First-principles data

Crystal, Space group, System, Theory, Remark, Result
3C-silicon carbide, -, "B dopant on a C site, sublattice concentration 1/16", SevenNet-l3i5 (machine-learned potential), -, substitution energy 1.63 eV
FeMnRh2, Fm-3m, -, MS2, -, D(E) averaged from about 0.4 eV below to about 0.4 eV above EF 0.578 states/eV per atom; spin polarization near EF 24.97 %; maximum local spin moment 3.643 μ_B
(110)-oriented Fe3Ni surface, Fm-3m, t_film = 4.0 Å, GGA-PBEsol, -, specific surface energy 2.44 J m-2
BiTaO4, I41/amd, "(110) surface, 10.6 Å film", CHGNet 0.3.0+D3(BJ) (machine-learned potential), -, specific surface energy 0.76 J m-2
(11-20)-oriented AlCdInO4 surface, R3m, t_film = 8.4 Å, GGA-PBE, -, specific surface energy 0.76 J m-2
BiInSe2Te, R3m, -, PBE+D3(BJ), -, computed band gap 0.33 eV
MoReSe4, Cm, "2D slab, 1-layer slab", DFT-LDA, -, electron work function 4.74 eV
(10-10)-oriented AlInO3 surface, P6_3/mmc, t_film = 5.7 Å, GGA-PBE, -, IP 5.99 eV
Cs2O (caesium oxide), -, "(11-20)-oriented slab, roughly 8 angstroms thick", r²SCAN, -, electron affinity (EA) 1.06 eV
(010)-oriented IrO4W surface, Cmmm, t_film = 10.1 Å, GGA-PBE, -, D(E) averaged from about 0.2 eV below to about 0.2 eV above EF 0.438 states/eV per atom
(110)-oriented BiHfPd surface, I4mm, t_film = 9.6 Å, rev-vdW-DF2, -, D(E) averaged from about 0.2 eV below to about 0.2 eV above EF 0.594 states/eV per atom
TiSe (titanium monoselenide), Pnma, "neutral missing Se atom, Se-rich case, periodic cell with 32 atoms", PET-OMAD-S (machine-learned potential), -, defect formation energy 4.15 eV
GeNiRuSi, P2_1, -, GGA-PBEsol, -, mean atomic volume 12.6 Å³ per atom
(110)-oriented LuN2Y surface, P4/mmm, t_film = 9.5 Å, PET-OMat-S (machine-learned potential), -, specific surface energy 1.08 J m-2
ordered GeSe0.5S0.5, -, 2D slab, LAK, doubtful: it includes the strain energy of another functional's geometry, ΔE_mix vs. isostructural 2D GeSe and 2D GeS 9.563 meV atom⁻¹
MoTi, Pm-3m, "Hf dopant on a Ti site, sublattice concentration 1/16", GGA-PBEsol, -, D(E) averaged from about 0.4 eV below to about 0.4 eV above EF 1.452 states/eV per atom
zinc-blende cupric oxide, -, "N dopant on an O site, 12.5% N-doped", GGA-PBEsol, -, D(E) averaged from about 0.4 eV below to about 0.4 eV above EF 0.976 states/eV per atom
ordered W0.5Mo0.5Te2, P2_1/m, -, SCAN, doubtful: it includes the strain energy of another functional's geometry, E_f -0.14 eV per atom
KCl (potassium chloride), -, "(110)-oriented slab, approximately 8 Å thick, with Rb on the outermost K sites", PBE+D3(BJ), -, electron affinity (EA) 0.32 eV
(100)-oriented antiferrodistortive STO surface, -, t_film = 10.9 Å, SevenNet-l3i5 (machine-learned potential), -, specific surface energy 0.90 J m-2
vacancy-ordered double perovskite Rb2SnBr6, Fm-3m, -, rSCAN, -, computed band gap 1.62 eV
AlGaO3, R3c, -, GGA-PBEsol, -, E_f -2.52 eV per atom
(010)-oriented ordered GeS0.2Te0.8 surface, Cm, t_film = 8.3 Å, DFT-LDA, -, IP 5.04 eV
In6As2SbP3, Cm, -, PET-OMat-S (machine-learned potential), -, mean atomic volume 24.6 Å³ per atom